formula & symmetry & method & result \\
\hline
IrBi4 & I41/a & r2SCAN+rVV10 & unscreened Drude ħω_p 3.91 eV; lowest principal unscreened plasma frequency 3.71 eV; lowest plasmon energy 15.55 eV; plasmonic quality factor −ε1/ε2 at 633 nm 0.08; solar energy absorption of an opaque layer 38 %; visible light transmission (VLT) through a 10 nm film 22 % \\
K2NaScBi2 & Ibam & r2SCAN+rVV10 & heat of formation -0.70 eV/atom \\
Ca4PtBiO & I4mm & r2SCAN+rVV10 & average interband ε₂ between 800 and 2500 nm 4.6 \\
ZrRuPt2 & P4/mmm & DFT-r2SCAN & real permittivity ε′ at 633 nm 12; imaginary part of the relative permittivity at 633 nm 20 \\